First-principles data

With HSE06 hybrid DFT, we obtain for Co4Nb4SiGe3 (space group P-43m, no. 215) a density of 7.997 g cm⁻³, a mean nearest-neighbour (NN) spacing of 2.424 Å, an a of 5.617 Å, an average bond length from Ge to its 4 closest atoms of 2.440 Å and an average bond length from Si to its 4 closest atoms of 2.408 Å.
Calculations on Ba3NbSn2O9 (space group P-3m1) with r2SCAN meta-GGA yield a density of 6.699 g cm⁻³, a mean nearest-neighbour (NN) spacing of 2.220 Å, an a of 5.909 Å, a cell parameter along the c axis of 7.265 Å, an average bond length from Sn to its 6 closest atoms of 2.136 Å and an average bond length from Nb to its 6 closest atoms of 2.003 Å.
With r2SCAN meta-GGA, we obtain for SnCu5 (space group R32, no. 155) a density of 9.167 g cm⁻³, a mean nearest-neighbour (NN) spacing of 2.606 Å, an a of 4.598 Å, a cell parameter along the c axis of 12.95 Å and an average bond length from Cu to its 12 closest atoms of 2.650 Å.
With r2SCAN meta-GGA, we obtain for Hf4TiVN4 (space group Cm) a density of 11.32 g cm⁻³, a mean nearest-neighbour (NN) spacing of 2.092 Å, an a of 9.992 Å, a unit-cell edge length b of 4.598 Å, a cell parameter along the c axis of 6.116 Å and a conventional unit-cell parameter β of 114.9 deg.
Calculations on SnIn2Cd2Sr8Si3 (space group Fmm2, no. 42) with r2SCAN meta-GGA yield a density of 4.288 g cm⁻³, a mean nearest-neighbour (NN) spacing of 3.089 Å, an a of 9.072 Å, a unit-cell edge length b of 9.600 Å, a cell parameter along the c axis of 24.16 Å and an average bond length from Si to its 2 closest atoms of 2.761 Å.
Calculations on La3PdPtGe2 (space group C2/c) with r2SCAN meta-GGA yield a density of 8.040 g cm⁻³, a mean nearest-neighbour (NN) spacing of 2.799 Å, an a of 6.197 Å, a unit-cell edge length b of 18.57 Å, a cell parameter along the c axis of 6.199 Å and a conventional unit-cell parameter β of 91.22 deg.
Calculations on Al2RhRu (space group P4/mmm, no. 123) with r2SCAN meta-GGA yield a density of 8.104 g cm⁻³, a mean nearest-neighbour (NN) spacing of 2.568 Å and an average bond length from Rh to its 8 closest atoms of 2.602 Å.
With HSE06 hybrid DFT, we obtain for AuK2IBr4 (space group C2/m, no. 12) a density of 4.018 g cm⁻³, a mean nearest-neighbour (NN) spacing of 2.849 Å, an a of 10.22 Å, a unit-cell edge length b of 8.864 Å, a cell parameter along the c axis of 7.875 Å and a conventional unit-cell parameter β of 123.3 deg.